Task: estimate the DFT (r2SCAN) result for As4 Cu3 H2 K4 O16 (P2$_{1}$/c).
Answer: electron effective mass along a direction 2° from [001] 28 mₑ

Q: What does r²SCAN+rVV10 give for C26H32N2O8 (P-1)?
A: The m$_{e}$*[100] is 2.2 mₑ and the effective mass of electrons at an angle of 8° to the crystallographic b axis is 40 mₑ.

Q: What does r²SCAN+U give for La1 Mn5 O13 Sr4 (Pm)?
A: The effective mass of electrons along the crystallographic b axis is 0.50 mₑ and the electron effective mass along a direction 19° from [10$\bar{1}$] is 9.2 mₑ.

Task: estimate the r²SCAN+rVV10 result for trichlorosulfonium tetrachloroaluminate (Pc).
Answer: effective mass of electrons along the crystallographic b axis 17 mₑ, electron effective mass along a direction 3° from [101] 20 mₑ and conduction-band effective mass at 21° from the a axis 21 mₑ